alpha-cristobalite SiO2 (101) surface carrying 4.9 × 10¹⁴ single silanols/cm², band of the O-H stretch of OH bonded to Hf (the highest in wavenumber of 3 such; one mode per cell) at the reacting site before the step Hf-O-H* + ZnEt2 → Hf-O-ZnEt* + C2H6 (earlier: HfCl4 binds at O-H and loses Cl as HCl, then H2O replaces the grafted group's Cl with OH, releasing HCl (three times)), 1.6 nm² supercell | r2SCAN+rVV10 (remark: not checked against measurements) | IR intensity per cell with the field normal to the surface: 100 km/mol
amorphous Si3N4 with 4.3 NH2 and 4.3 NH per nm², band of the symmetric C-H stretch of CH3 bonded to N (mixed with the C-H stretch of CH3 bonded to N; the lower in wavenumber of 2 such; 4 modes per cell) at the reacting site after the step N-H* + Hf(NMe2)4 → N-Hf(NMe2)3* + HNMe2, 1.2 nm² cell | r2SCAN+rVV10 (remark: not checked against measurements; one small patch, and a learned potential made the glass; the product may have lower forms) | IR intensity per cell with the field normal to the surface: 160 km/mol
Si(100)-(2×1), with one H on each dimer atom, band of the Hf-N stretch of N bonded to two C and Hf (mixed with the rock of CH3 bonded to C; 3 modes per cell) at the reacting site after the step Si-H* + Hf(NEtMe)4 → Si-Hf(NEtMe)3* + HNEtMe, 1.2 nm² cell | DFT (PBEsol) (remark: not checked against measurements; the product may have lower forms; rough, from few k-points) | IIR per cell (in-plane, x + y): 110 km/mol
amorphous InGaZnO4 with 6.9 OH per nm², band of the O-H stretch of OH bonded to Ga (one mode per cell) at the reacting site before the step O-H* + MoO2Cl2 → O-MoO2Cl* + HCl, 1.2 nm² cell | rev-vdW-DF2 (remark: not checked against measurements; one small patch, and a learned potential made the glass) | IR intensity per cell with the field normal to the surface: 3.6 km/mol
bare monoclinic HfO2 (-111) slab, band of the Hf-F stretch of F bonded to Hf and Mo (mixed with the Hf-F stretch of F bonded to two Hf; the 3rd highest in wavenumber of 3 such; one mode per cell) at the reacting site after the step MoF6 → MoF5* + F*, 1.3 nm² supercell | DFT (PBEsol) (remark: not checked against measurements; other bonds also changed, which the equation doesn't show; the product may have lower forms; less sure, as it couples to atoms that were held) | IR intensity per cell with the field normal to the surface: 14 km/mol
clean Rh(111), band of the C-H stretch of CH bonded to two C and Ru (5 modes per cell) at the reacting site after the step RuCp2 → Ru(C5H5)* + C5H5*, 1.0 nm² supercell | r2SCAN+rVV10 (remark: not checked against measurements; the product may have lower forms) | IR intensity per cell with the field normal to the surface: 2.0 km/mol
clean Ru(0001), band of the umbrella of CH3 bonded to C (2 modes per cell) at the reacting site after the step ZnEt* → Zn* + Et* (earlier: ZnEt2 dissociates at its bond to Et), 1.0 nm² supercell | r2SCAN+rVV10 (remark: not checked against measurements; the product may have lower forms) | IR intensity per cell with the field normal to the surface: 0.6 km/mol
hydroxylated α-Al2O3(0001) surface with 15.3 bridging OH groups per nm², band of the O-C stretch of CH3 bonded to O (2 modes per cell) at the reacting site after the step O-H* + SiPh(OMe)3 → O-SiPh(OMe)2* + MeOH, 1.4 nm² supercell | DFT (PBEsol) (remark: not checked against measurements; the product may have lower forms; rough, from few k-points) | IIR per cell (in-plane, x + y): 370 km/mol